Calculated properties

SevenNet-0+D3(BJ) (machine-learned potential) gives an ultrathin sheet of Zn2PI (space group No. 160) (1 layer) a formation energy of -0.30 eV/atom. r2SCAN meta-GGA gives ceria (CeO2) (remark: doubtful: it includes the strain energy of another functional's geometry) a formation energy of -3.71 eV/atom. In experiments on it, the formation enthalpy is -1083 kJ/mol (298.15 K).